Sr2CaNi7B2 (space group C2/m), Cu substituting for Ni (6-fold site), 1 in 21
functional: DFT-PBEsol
density of electronic states g(E) within roughly 0.4 eV on either side of the Fermi level: 0.368 states/eV per atom

YFe₄Sn₆, (001)-cut slab, about 9 Å thick, orientation given in the ordered crystal's axes, with silicon in place of the outermost tin
functional: DFT (r2SCAN)
net magnetic moment μ: 0.78 μB per atom

SrMg₂Zn₂ (space group I4/mmm, no. 139), (100) surface, thickness t = 6.6 Å
functional: HSEsol
calculated energy band gap: 0.00 eV

ordered Mg₀.₅Cd₁.₅SnO₃ (space group Pm, no. 6), Cd_Sn× (site 2 of 2), 24-atom supercell, referenced to the pure elements
functional: DFT (r2SCAN)
remark: doubtful: it includes the strain energy of another functional's geometry
E_form: 1.46 eV

GdOCl (space group P4/nmm, no. 129), Br_Cl, substitution level 1/8
functional: DFT (r2SCAN)
total magnetization of the cell: 56 Bohr magnetons
maximum site-projected spin moment: 6.923 Bohr magnetons

KInSbH (space group R3m, no. 160), (11-20) surface, thickness t = 13.6 Å
functional: r²SCAN+D3(BJ)
electron affinity χ: 2.67 eV

Ga₃Al₄N₇ (space group C2/m, no. 12), Pb_Al (site 2 of 2), substitution level 1/16
functional: DFT-PBEsol
ΔE_sub: 7.81 eV

Co₈Al (space group I4/mmm, no. 139), (110) surface, thickness t = 10.5 Å
functional: hybrid DFT (HSE06)
density of electronic states g(E) within roughly 0.2 eV on either side of the Fermi level: 0.228 states/eV per atom
spin polarisation near the Fermi level: 0.61 %
maximum site-projected spin moment: 2.039 Bohr magnetons